Calculated properties

## Ba8Sr7MoO4(O2)14 (P1)
HSE06 results
computed lowest direct bandgap: 1.91 eV

## cubic spinel cadmium indate
HSE06 results
computed lowest direct bandgap: 2.62 eV
computed energy gap including spin-orbit interaction: 2.54 eV
density ρ: 6.95 g cm⁻³
E_compound − E_competing phases: -37 meV per atom
experimental value: density 6.92 g/cm³ (spinel, powder)

## monoclinic Zn₂CdS₃ (Cc)
HSE06 results
computed lowest direct bandgap: 2.78 eV
computed energy gap including spin-orbit interaction: 2.75 eV
density ρ: 4.34 g cm⁻³
E_compound − E_competing phases: 10 meV per atom

## AgZn2BO4 (I-42m)
r2SCANh results
computed lowest direct bandgap: 2.78 eV
computed energy gap including spin-orbit interaction: 1.81 eV
density ρ: 6.31 g cm⁻³
E_compound − E_competing phases: 43 meV per atom

## monoclinic manganese bismuth selenide (C2/m)
HSE06 results
computed lowest direct bandgap: 1.74 eV

## orthorhombic MnCd₂O₄ (Pbam)
HSE06 results
computed lowest direct bandgap: 3.01 eV
computed energy gap including spin-orbit interaction: 2.54 eV

## orthorhombic In₂BaSb₄ (Pnma)
HSE06 results
computed lowest direct bandgap: 0.65 eV
computed energy gap including spin-orbit interaction: 0.49 eV
experimental value: band gap 0.1 eV (approximate)

## monoclinic Cd₂Cs₂O₃ (P2₁/c)
HSE06 results
computed lowest direct bandgap: 2.12 eV